Simulation summary

crystal & system & theory & remark & result \\
\hline
bare (0001) face of ruthenium & reaction SiMe3Cl → SiMe3* + Cl* (SiMe3Cl = chlorotrimethylsilane), cell footprint 1.01 nm², gas pressure set to 10 Pa & transition-state theory on rev-vdW-DF2//r²SCAN+rVV10 & this method missed its lab check on sticking probabilities; with estimated vibrations & log10 k_fwd (k_fwd in s⁻¹, adsorbed reactant) at 250 °C 6.8 \\
In-Ga-Zn oxide (amorphous, 3:1:2 metal atomic ratio) & O atom (neighbours Zn at 1.95 Å (which has 4 O), Zn at 2.00 Å (4 O), In at 2.14 Å (3 O), In at 2.25 Å (6 O); 3.32 Å from the defect) at an O vacancy (charge +1; the missing O was bonded to 1 In, 1 Ga and 2 Zn; nearest metals In at 1.8 Å, Zn at 2.2 Å, Zn at 2.6 Å, Ga at 3.0 Å and Ga at 3.6 Å) & LAK on r²SCAN geometries & not checked against measurements; a learned potential made the glass; this form is never the stable one in HSE06 & ¹⁷O isotropic hfcc -44.8 MHz; oxygen-17 principal hyperfine parameter A of smallest magnitude -35.0 MHz; ¹⁷O hyperfine tensor eigenvalue of second-largest magnitude -35.2 MHz; ¹⁷O HFC tensor principal value of greatest magnitude -64.1 MHz \\
In-Ga-Zn oxide (amorphous, 1:4:1 metal atomic ratio) & O atom (bonded to 1 In and 2 Ga; to 1 In, 2 Ga and 1 Zn without the defect; 3.45 Å from the defect) at interstitial H (charge -1; as a hydroxyl; nearest metals Ga at 2.4 Å, In at 2.4 Å, Ga at 2.6 Å, Ga at 2.7 Å and Ga at 3.3 Å) & LAK on r²SCAN geometries & such values missed their lab check; a learned potential made the glass; metals trap two of the electrons, and in HSE06 such forms are almost never as stable as charge +1; includes a lasting rearrangement of the glass & oxygen-17 quadrupolar coupling C_Q 5.32 MHz \\
F⁻ + OCFCO⁺ ion-pair channel of gas-phase (COF)2 under electron impact & parent molecule: oxalyl fluoride & PBE0-D3(BJ)//ωB97X-D3(BJ) & not checked against measurements & 0 K thermochemical limit for the reaction 10.59 eV \\
Si-doped InAs (F-43m, 6.25% of As sites substituted, 1.1×10²¹ cm⁻³) & periodic doping, neutral charge state, lattice vectors held at pristine r2SCAN+rVV10 values, SOC off & LAK on r²SCAN geometries & not checked against measurements & εv − εF 0.246 eV; Fermi level position below the conduction band minimum 0.855 eV \\
bare RuAl(110) surface & Ru atom (in C10H9Ru; bonded to 8 C, and to 2 Al and 2 Ru of the surface) of reacted RuCp2 (split into C10H9Ru (on Al and Ru) and H (on Ru)), adsorbed at a surface density of 1.00 × 10¹⁴ per cm² & r²SCAN ΔSCF on r²SCAN+rVV10 geometries & not checked against measurements; other products may be lower; less sure for a transition metal in a compound & core-level Ru 3d5/2 binding-energy shift (relative to Ru bonded to 10 C in gaseous RuCp2, after adding the adsorbate-free surface's work function) -0.96 eV; initial-state part of the Ru 3d5/2 shift (relative to Ru bonded to 10 C in gaseous RuCp2, after adding the adsorbate-free surface's work function) 1.88 eV; final-state (screening) part of the Ru 3d5/2 shift (relative to Ru bonded to 10 C in gaseous RuCp2, after adding the adsorbate-free surface's work function) -2.84 eV \\
low-density amorphous form of SiO2 & one NH3 molecule & transition-state theory on r²SCAN+rVV10 & not checked against measurements; the glass is a bond-switching model; may hold only below about 10^2 Pa; uncertain by an order of magnitude or more; a real film may be far more permeable; in some cells the top is approximate, as no saddle converged, or what the saddle joins is unconfirmed, or a lower path may be missing, or one of the path's saddles is unconfirmed, so the barrier may be too low & log10 of the permeability coefficient in mol/(m·s·Pa) at infinite dilution and 25 °C, median over 5 simulation cells -13.0 \\
alpha-Al2O3 & hydrogen interstitial paired with a zirconium substitutional on aluminum, charge -2, C3 symmetry, local vibrational mode: the highest of 2, an asymmetric Al-H-Zr stretch & HSE06 at r²SCAN's lattice & rough, as the stretch pulls hard on its neighbours & vibrational frequency in the harmonic approximation 2397 cm⁻¹ \\